{"formula": "hexagonal niobium mononitride", "sg": "No. 187", "case": "Ni in solid solution, Δμi ≤ 0 and vacancy E_f ≥ 0 as the only bounds on the rich limits, no limits from other compounds", "xc": "PBEsol on r2SCAN geometries", "remark": "the same calculation in r2SCAN missed its lab check", "Q (V_Nb mechanism, equilibrium, Nb-rich, from the most stable site) [eV]": 5.99, "activation energy for N-vacancy-mediated diffusion at equilibrium under Nb-rich conditions, referenced to the most stable site [eV]": 4.81, "activation energy for Nb-vacancy-mediated diffusion at equilibrium under N-rich conditions, referenced to the most stable site [eV]": 3.32, "Q (V_N mechanism, equilibrium, N-rich, from the most stable site) [eV]": 12.80}